Computed values

carbon diffusion in the Ir lattice by GGA-PBEsol (remark: the same calculation in r2SCAN missed its lab check) → energy penalty for substitutional occupancy by C relative to its most stable state there 0.84 eV, ΔE(C_i) relative to the most stable C state there 0.00 eV